Ba₂Na₂O₂S₄U (P1̄, No. 2), S-on-O antisite defect (S(O)) by r2SCAN with HSE06 band edges -> unpaired electrons (charge +2) 0.00, unpaired electrons (charge +1) 1, unpaired electrons (charge 0) 0.00
barium vanadium nitride Ba₂VN₃ (Cmce, No. 64), N vacancy defect (Va(N)), site 8f at 0 0.1 0.37 by r2SCAN with HSE06 band edges (remark: further charges may be stable) -> unpaired electrons (charge +2) 1, unpaired electrons (charge +1) 0.00
CuInGeSe4 (I-4), In vacancy by r2SCAN+rVV10 with HSE06 band edges (remark: further charges may be stable) -> unpaired electrons (charge -1) 0.00, unpaired electrons (charge -2) 1, unpaired electrons (charge -3) 0.00
C9H5N3 (P21/c), S on N's site, site 4e at 0.38 0.67 0.72 by r2SCAN+rVV10 with HSE06 band edges -> unpaired electrons (charge +1) 0.00, unpaired electrons (charge 0) 1, unpaired electrons (charge -1) 0.00
antifluorite Na2Se (Fm-3m), Na vacancy by r2SCAN+rVV10 with HSE06 band edges (remark: further charges may be stable) -> unpaired electrons (charge 0) 1, unpaired electrons (charge -1) 0.00
RbSn2(PO4)3 (R-3), N on O's site, site 18f at 0.09 0.86 0.7 by r2SCAN with HSE06 band edges -> unpaired electrons (charge +1) 2, unpaired electrons (charge 0) 1, unpaired electrons (charge -1) 0.00
rubidium titanium bromide RbTi₂Br₉ (P2/c, No. 13), O substituting for Br (O(Br)), site 2f at 0.5 0.46 0.25 by r2SCAN+rVV10 with HSE06 band edges -> unpaired electrons (charge +1) 0.00, unpaired electrons (charge 0) 1, unpaired electrons (charge -1) 0.00
Mg3BN3 (P4/mmm), N vacancy, site 1c at 0.5 0.5 0 by r2SCAN with HSE06 band edges (remark: further charges may be stable) -> unpaired electrons (charge +3) 0.00, unpaired electrons (charge +2) 1, unpaired electrons (charge +1) 0.00
pseudowollastonite (monocalcium silicate) (C2/c, No. 15), Ca interstitial (Caᵢ) by r2SCAN with HSE06 band edges (remark: further charges may be stable) -> unpaired electrons (charge +2) 0.00, unpaired electrons (charge +1) 1
ordered Sc₂Se₀.₅S₂.₅ (C2/m, No. 12), Mg substituting for Sc (Mg(Sc)), site 4i at 0.49 0 0.73 by r2SCAN with HSE06 band edges (remark: further charges may be stable) -> unpaired electrons (charge 0) 1, unpaired electrons (charge -1) 0.00
thallium bismuth disulfide (R3̄m, No. 166), S-on-Bi antisite defect (S(Bi)) by r2SCAN+rVV10 with HSE06 band edges -> unpaired electrons (charge +1) 0.00, unpaired electrons (charge 0) 1, unpaired electrons (charge -1) 0.00
rubidium thorium fluoride Rb₂ThF₆ (P6̄2m, No. 189), O substituting for F (O(F)), site 3f at 0.22 0 0 by r2SCAN with HSE06 band edges -> unpaired electrons (charge +2) 1, unpaired electrons (charge +1) 0.00, unpaired electrons (charge 0) 1, unpaired electrons (charge -1) 0.00